compound	system	method	remark	result
low-cristobalite SiO₂ (101) facet terminated by single silanols at 4.9/nm²	surface O atom (bonded to Si, and to Sb of the adsorbate; 0.3 Å below the adsorbate-free surface's top heavy atom) beside the adsorbed product of the step O-SbCl2* + Te(SiMe3)2 → O-SbCl(Te(SiMe3))* + SiMe3Cl (earlier: SbCl3 binds at O-H and loses Cl as HCl), θ = 0.61 nm⁻²	r²SCAN ΔSCF on r²SCAN+rVV10 geometries	its lab check passed, but had no case like this; the product may have lower forms	initial-state part of the O 1s shift (relative to the substrate's own line) -0.44 eV
fluorinated wurtzite ZnO(10-10) (F coverage 11.9 nm⁻²)	O atom (bonded to Ru, and to Zn of the surface) of intact adsorbed RuO4, θ = 0.75 nm⁻²	r²SCAN ΔSCF on r²SCAN+rVV10 geometries	its lab check passed, but had no case like this; the surface is metastable, as it has a lower form	initial-state part of the O 1s shift (relative to the substrate's own line) 1.77 eV
fluorinated m-HfO₂(001) with 7.6 bridging F/nm²	O atom (bonded to Ru, and to Hf of the surface) of intact adsorbed RuO4, θ = 0.95 nm⁻²	r²SCAN ΔSCF on r²SCAN+rVV10 geometries	its lab check passed, but had no case like this; one of several forms of this termination; the surface is metastable, as it has a lower form	initial-state part of the O 1s shift (relative to the substrate's own line) 2.33 eV
a-Si₂N₂O terminated by NH₂ (1.7 nm⁻²), OH (3.4 nm⁻²) and NH (3.4 nm⁻²)	O atom (in HO2; bonded to H and O; accepting an H bond from O, donating an H bond to N) of the adsorbed product of the step NH2* + H2O2 → OOH* + NH3, θ = 0.85 nm⁻²	r²SCAN ΔSCF on r²SCAN+rVV10 geometries	its lab check passed, but had no case like this; one small patch, and a learned potential made the glass; the surface is metastable, as it has a lower form; the product may have lower forms	initial-state part of the O 1s shift (relative to the substrate's own line) 1.83 eV
Al₂O₃/In-terminated InP(001)	O atom (bonded to 2 Al at 1.76 Å and 1 In at 2.15 Å; 4.3 Å from the defect's centre; 1.3 Å into the amorphous Al2O3 from the interface) at an In dangling bond (backed by two P and one O) (charge 0; spin moment 1 μB; 0.4 Å into the InP from the interface) in a stack	PBEsol ΔSCF on HSE06 geometries	atoms' shifts narrowly missed their lab check; one small model of the interface	initial-state part of the O 1s shift (relative to the same atom without the defect) 0.07 eV; final-state (screening) part of the O 1s shift (relative to the same atom without the defect) -0.04 eV
clean hexagonal La₂O₃(0001)	surface O atom (bonded to H and 3 La; donating an H bond to Br; 0.4 Å above the adsorbate-free surface's top heavy atom) beside reacted HBr (split into Br (on La) and H (on O)), θ = 0.83 nm⁻²	r²SCAN ΔSCF on r²SCAN+rVV10 geometries	its lab check passed, but had no case like this; the substrate's O line converged slowly; other products may be lower	initial-state part of the O 1s shift (relative to the substrate's own line) 1.25 eV
unpassivated germanium (100) in the p(2×2) tilted-dimer structure	O atom (in MoO2; bonded to Mo) of the adsorbed product of the step MoO2Cl* → MoO2* + Cl* (earlier: MoO2Cl2 dissociates at its bond to Cl), θ = 0.78 nm⁻²	r²SCAN ΔSCF on r²SCAN+rVV10 geometries	not checked against measurements; the product may have lower forms	initial-state part of the O 1s shift (relative to O bonded to Mo in gaseous MoO2Cl2) -1.11 eV
bare Ta(110) surface	O atom (in C5MoO5; bonded to C; one of 2 alike) of the adsorbed product of the step Mo(CO)6 → Mo(CO)5* + CO*, θ = 0.81 nm⁻²	r²SCAN ΔSCF on r²SCAN+rVV10 geometries	not checked against measurements; the product may have lower forms	initial-state part of the O 1s shift (relative to O bonded to C in gaseous hexacarbonylmolybdenum, after adding the adsorbate-free surface's work function) -0.35 eV
pristine Cu₂O(111)	O atom (bonded to H and C) of intact adsorbed HCOOH, θ = 0.81 nm⁻²	r²SCAN ΔSCF on r²SCAN+rVV10 geometries	not checked against measurements; another termination may be more stable; the surface is metastable, as it has a lower form; partly dissociated, with a bond stretched by over 18%; includes a rearrangement of the slab	initial-state part of the O 1s shift (relative to O bonded to H and C in gaseous HCOOH) -0.32 eV
(0001) face of beta-Si₃N₄ bearing 6.0 NH₂ and 6.0 NH species per square nanometre	O atom (in Cl2OV; bonded to V) of the adsorbed product of the step N-H* + VOCl3 → N-VOCl2* + HCl, θ = 0.67 nm⁻²	r²SCAN ΔSCF on r²SCAN+rVV10 geometries	not checked against measurements; the product may have lower forms	initial-state part of the O 1s shift (relative to O bonded to V in gaseous VOCl3) -1.94 eV
bare W(110)	O atom (bonded to C and Si) of intact adsorbed Si(OEt)4, coverage 0.88 per nm²	r²SCAN ΔSCF on r²SCAN+rVV10 geometries	not checked against measurements; partly dissociated, with a bond stretched by over 18%; at best metastable, as a reacted form is lower	initial-state part of the O 1s shift (relative to O bonded to C and Si in gaseous Si(OEt)4, after adding the adsorbate-free surface's work function) 1.57 eV